DFT results

r2SCAN with HSE06 band edges predicts that a vacant Y site in spinel Y₂MgS₄ (in the growth environment that most promotes this defect) (remark: further charges may be stable) has an E_f(q = +3, EF = E_VBM) of 1.02 eV, an E_f(q = +2, EF = E_VBM) of 1.58 eV, an E_f(q = +1, EF = E_VBM) of 2.06 eV, an E_f(q = 0, EF = E_VBM) of 3.85 eV, an E_f(q = -1, EF = E_VBM) of 5.33 eV and an E_f(q = -2, EF = E_VBM) of 6.44 eV.

r2SCAN+rVV10 predicts that PdPtS₄ (C2/m) has a convex hull distance ΔE_hull of 58 meV/atom, a cohesive energy (E_coh) of 4.15 eV atom⁻¹, a density ρ of 6.04 g/cc and a spin-orbit-corrected formation energy per atom of -0.337 eV atom⁻¹.